DFT results

transition-state theory on RPBE with r²SCAN+rVV10's prefactor run on single Re adatom at a B-type step on Re(0001) (remark: the same calculation in r2SCAN+rVV10 missed its lab check on barriers) finished: edge-diffusion jump rate per path along the base of the step at 25 °C = 1300 s⁻¹, edge-diffusion jump rate per path along the base of the step at 100 °C = 88000 s⁻¹, edge-diffusion jump rate per path along the base of the step at 250 °C = 1.1e+07 s⁻¹, edge-diffusion jump rate per path along the base of the step at 400 °C = 1.5e+08 s⁻¹
transition-state theory on r²SCAN+rVV10 with PBEsol's prefactor run on isolated Ru adatom at the A step of stepped Ru(0001), the step having a square microfacet and Mn in every third edge site (remark: this method missed its lab check on barriers; the added element's arrangement is assumed) finished: edge-diffusion jump rate per path along the base of the step at 25 °C = 2.5e-09 s⁻¹, edge-diffusion jump rate per path along the base of the step at 100 °C = 4.7e-05 s⁻¹, edge-diffusion jump rate per path along the base of the step at 250 °C = 3.6 s⁻¹, edge-diffusion jump rate per path along the base of the step at 400 °C = 1800 s⁻¹
transition-state theory on r²SCAN+rVV10 run on one adsorbed niobium atom at a step with a triangular microfacet (B type) on the (111) surface of copper (remark: this method missed its lab check on barriers; the adatom is metastable, as it's lower once it enters or rearranges the surface; functionals disagree on its spin) finished: edge-diffusion jump rate per path along the base of the step at 25 °C = 1e+09 s⁻¹, edge-diffusion jump rate per path along the base of the step at 100 °C = 4.6e+09 s⁻¹, edge-diffusion jump rate per path along the base of the step at 250 °C = 2.6e+10 s⁻¹, edge-diffusion jump rate per path along the base of the step at 400 °C = 6.8e+10 s⁻¹